freestanding (101)-oriented tetragonal ZrO2 (P42/nmc) thin film with a thickness of 5 cation layers, top and bottom surfaces each with 3 NH3 added per 45 Å², Miller indices of the 3.6 × 3.6 × 5.2 Å cell by r2SCAN+rVV10 (remark: not checked against measurements; it may have no barrier to the lower form; only metastable) -> mean d(M–NH2) for surface NH2 bonded to 1 cation 2.19 angstrom, mean Bader charge of surface μ_1-NH2 -0.65 e, mean d(M–NH3) for surface NH3 bonded to 1 cation 2.44 angstrom, mean Bader charge of surface μ_1-NH3 0.04 e, mean cation–O bond length for 2-coordinate O at the surface 2.02 angstrom, mean net Bader charge of surface O coordinated to 2 metal atoms -1.30 e
substrate-free TiO2 film (tetragonal rutile, P42/mnm) with (001) orientation and 10 layers of cations, 2×2 supercell, 4 NH3 adsorbed on each surface per 84 Å² cell by r2SCAN+rVV10 (remark: not checked against measurements) -> mean d(M–NH2) for surface NH2 bonded to 1 cation 2.01 angstrom, mean Bader charge of surface μ_1-NH2 -0.59 e, mean d(M–NH3) for surface NH3 bonded to 1 cation 2.23 angstrom, mean Bader charge of surface μ_1-NH3 0.07 e, mean cation–O bond length for 2-coordinate O at the surface 1.87 angstrom, mean net Bader charge of surface O coordinated to 2 metal atoms -1.15 e